Computed values

the transition state of the gas-phase reaction MoH2Cp2 + C6H5OH → MoH(OC6H5)Cp2 + H2, singlet path; second reactant: a molecular model of a phenolic hydroxyl; surface modeled: an oxidised carbon mask, or a resist; ωB97X-D3(BJ); magnitude of the imaginary vibrational frequency 644 cm^-1; molybdenum–hydrogen interatomic distance for the additional bond joining the reactants 2.39 Å; MBO of the extra Mo–H bond between the two reactants 0.17; Σq_Hirshfeld (atoms of reactant 1) 0.53 e
hydroxylated α-Al2O3(0001) (15.3 bridging OH/nm²), surface O atom (bonded to 2 Al, and to Si of the adsorbate; accepting an H bond from O; 0.1 Å above the adsorbate-free surface's top heavy atom) beside the adsorbed product of the step O-H* + Si(OEt)4 → O-Si(OEt)3* + EtOH, adsorption density 0.73 nm⁻²; r2SCAN ΔSCF on r2SCAN+rVV10 geometries (remark: its lab check passed, but had no case like this; the product may have lower forms); BE(O 1s) relative to E_vac of the surface prior to adsorption (single-line experimental calibration) 535.43 eV; O 1s binding energy shift relative to the substrate peak 1.19 eV; O 1s initial-state shift vs. the substrate line 0.84 eV; relaxation contribution to the O 1s chemical shift with respect to the substrate peak 0.35 eV